Simulation summary

LDA run on ordered Al0.25In0.75 (Pm-3m) (remark: doubtful: the cell and its end members may not have kept one structure) finished: enthalpy of mixing ΔH_mix with respect to pure Fm-3m aluminum and Fm-3m indium = 103.7 meV per atom